[HSE06] monoclinic Li28Zr17N32 (Cm, monoclinic): computed smallest direct gap = 2.24 eV, computed electronic band gap Eg with SOC included = 2.22 eV